rev-vdW-DF2 predicts that the reaction step from RhCl(PF3)2* and AlH2* to Rh(PF3)2* and AlH2Cl* on the Rh(111) facet (remark: this method missed its lab check; a bond is so stretched that an adsorbate may be little more than its pieces) has an activation barrier from the separately adsorbed reactants of 0.19 eV.
optB88-vdW//rev-vdW-DF2 predicts that BH3* + F* → BH2* + HF* on Ru(0001) (remark: the same calculation in rev-vdW-DF2 missed its lab check) has an activation barrier from the separately adsorbed reactants of 1.13 eV.
optB88-vdW//rev-vdW-DF2 gives the reaction step from Al(CH3)3* and MoO2Cl2* to Al(CH3)3Cl* and MoO2Cl* on the Mo(110) facet (remark: the same calculation in rev-vdW-DF2 missed its lab check; only an estimate, as no saddle converged) an activation barrier from the separately adsorbed reactants of 0.91 eV.
r²SCAN+rVV10//rev-vdW-DF2 predicts that CHCHCHCHCCHC* + O* → CCHCHCHCCHC* + OH* on Ni(111) (remark: the same calculation in rev-vdW-DF2 missed its lab check) has an activation barrier from the separately adsorbed reactants of 1.12 eV.
RPBE//rev-vdW-DF2 predicts that the elementary step H2* + I* → HI* + H* on Al3Sc(111) with mixed Al/Sc termination (remark: a lower path, on which other bonds change too, may exist) has an activation barrier from the separately adsorbed reactants of 1.54 eV.
rev-vdW-DF2 predicts that the reaction NH3* + O* → NH2* + OH* on Ir(111) (remark: this method missed its lab check) has an activation barrier from the separately adsorbed reactants of 1.03 eV.
rev-vdW-DF2 predicts that the reaction Ti(CH3CH(CH3)O)2* + H* → Ti(CH3CH(CH3)O)* + CH3CH(CH3)OH* on Si-terminated C54-TiSi2(111) (remark: this method missed its lab check; the saddle is only one stage's, and another may be higher; DFT didn't follow the whole path) has an activation barrier from the separately adsorbed reactants of 1.23 eV.
RPBE//rev-vdW-DF2 predicts that CH3N(CH2)CH3* + O* → CH3N(CH)CH3* + OH* on W(110) has an activation barrier from the separately adsorbed reactants of 1.41 eV.
r²SCAN+rVV10//rev-vdW-DF2 gives the Al(C2H5)3* + CuI* → Al(C2H5)3I* + Cu* step on the (001) surface of θ-CuAl2 with Al termination (remark: the same calculation in rev-vdW-DF2 missed its lab check; the surface itself rearranges; further bonds break past the saddle) an activation barrier from the separately adsorbed reactants of 0.35 eV.
rev-vdW-DF2 gives the reaction TiCl4* + H* → TiCl3* + HCl* on Al-terminated γ-TiAl(110) (remark: this method missed its lab check) an activation barrier from the separately adsorbed reactants of 2.27 eV.
RPBE//rev-vdW-DF2 gives the surface reaction MoO2Br2(ads) + H(ads) → MoO2Br(ads) + HBr(ads) on Si-terminated hexagonal MoSi2(10-11) an activation barrier from the separately adsorbed reactants of 1.32 eV.
RPBE//rev-vdW-DF2 gives the reaction MoONCl3* + H* → MoONCl2* + HCl* on Mo/N-terminated β-Mo2N(001) (remark: the saddle is mainly another motion than the bond's breaking) an activation barrier from the separately adsorbed reactants of 2.03 eV.
optB88-vdW//rev-vdW-DF2 predicts that the surface reaction RuCl(CO)3(ads) + AlH3Cl(ads) → RuHCl(CO)3(ads) + AlH2Cl(ads) on Al-terminated RuAl(100) (remark: the same calculation in rev-vdW-DF2 missed its lab check; only an estimate, as no saddle converged) has an activation barrier from the separately adsorbed reactants of 1.07 eV.
r²SCAN+rVV10//rev-vdW-DF2 gives the surface step Si2H6* + I* ⟶ SiH3SiH2* + HI* on NbSi2(10-12) terminated by Si (remark: the same calculation in rev-vdW-DF2 missed its lab check; only an estimate, as no saddle converged) an activation barrier from the separately adsorbed reactants of 1.47 eV.
r²SCAN+rVV10//rev-vdW-DF2 gives the reaction TiI4* + H* → TiI3* + HI* on Al-terminated Al3Ti(110) (remark: the same calculation in rev-vdW-DF2 missed its lab check; may include the slab's own magnetism; probably too high; only an estimate, as no saddle converged) an activation barrier from the separately adsorbed reactants of 1.78 eV.
r²SCAN+rVV10//rev-vdW-DF2 predicts that the reaction NiCp2* + H* → Ni(Cp)* + CpH* on Si-terminated NiSi2(111) (remark: the same calculation in rev-vdW-DF2 missed its lab check; the path may rise further; only an estimate, as no saddle converged) has an activation barrier from the separately adsorbed reactants of 0.55 eV.
RPBE//rev-vdW-DF2 predicts that the elementary step HI* + O* → OH* + I* on NiSi(111) with mixed Ni/Si termination has an activation barrier from the separately adsorbed reactants of 0.16 eV.